Simulation summary

CsYCdBr6 (11-20) (P312), film thickness 10.7 Å by GGA-PBEsol -> ionization energy 6.81 eV
β-Al2TiO5 (Cmcm) by PBEsol+DMFT -> maximum dynamically screened moment of a d shell in the paramagnetic state 0.032 Bohr magnetons, instantaneous d-shell moment (maximum over sites) 1.172 Bohr magnetons
Sc2BiSe (R3m) by r²SCAN -> electronic DOS in a window of about ±0.4 eV centered on the Fermi energy 0.549 states/eV per atom
Zr5AlC2 (P-6m2), Zn atom occupying an Al lattice site (Zn_Al), sublattice concentration 1/4 by r²SCAN -> electronic DOS in a window of about ±0.4 eV centered on the Fermi energy 0.538 states/eV per atom